First-principles data

HSE12s predicts that Gd3GaO (gadolinium gallium oxide) [Pm-3m] (-1.2% axial strain in the [001] direction) (remark: not the ground state) has a DOS within ~0.2 eV of EF of 0.472 states/eV per atom, a spin polarisation in the vicinity of the Fermi level of 41.35 %, a max. atomic spin moment ms of 7.187 μ_B, a strain energy of 1.089 meV/atom and a uniaxial stress σ (positive in tension) of -1.254 GPa.
DFT (LDA) predicts that SrAu2CuGe (strontium gold copper germanide) [Imm2] (in the unit cell of SrAu2AgGe) has a DOS within ~0.2 eV of EF of 0.427 states/eV per atom.
DFT-PBEsol gives SnGeSi6 [P3m1] a DOS within ~0.2 eV of EF of 0.103 states/eV per atom.
DFT-r2SCAN predicts that TaTiV2N4 (tantalum titanium vanadium nitride) [Pmm2] has a DOS within ~0.2 eV of EF of 0.543 states/eV per atom.
r²SCAN+SOC predicts that LuZrGe4 (lutetium zirconium germanide) [Pm] has a DOS within ~0.2 eV of EF of 0.270 states/eV per atom.
DFT-r2SCAN predicts that TaCo2Ni [P4/mmm] (on the lattice of TaRh2Ni) has a DOS within ~0.2 eV of EF of 0.343 states/eV per atom, an average Fermi velocity of 3.185 10⁵ m/s, a spin polarisation in the vicinity of the Fermi level of -66.88 % and a max. atomic spin moment ms of 0.862 μ_B.
DFT-PBEsol gives intermetallic LaNiSn [P4/nmm] a DOS within ~0.2 eV of EF of 0.649 states/eV per atom, a GH of 15.04 GPa, an aggregate Young's modulus Y (VRH) of 42.14 GPa, an elastic modulus C11 of 117.6 GPa, an elastic modulus C12 of 26.06 GPa and an elastic modulus C13 of 65.48 GPa.
HSE03+SOC predicts that intermetallic ScPdAuZn [F-43m] has a DOS within ~0.2 eV of EF of 0.403 states/eV per atom and an average Fermi velocity of 7.910 10⁵ m/s.
TPSS gives Ba2AgCu [R3m] a DOS within ~0.2 eV of EF of 0.695 states/eV per atom and an average Fermi velocity of 3.572 10⁵ m/s.
DFT-HSE06 gives intermetallic Nb2Ru5Ir [Amm2] a DOS within ~0.2 eV of EF of 0.825 states/eV per atom.
r²SCAN+SOC predicts that Hf2MoN (hafnium molybdenum nitride) [Immm] has a DOS within ~0.2 eV of EF of 0.627 states/eV per atom and an average Fermi velocity of 2.932 10⁵ m/s.
DFT-r2SCAN predicts that intermetallic IrPt4 [I4/m] has a DOS within ~0.2 eV of EF of 1.462 states/eV per atom.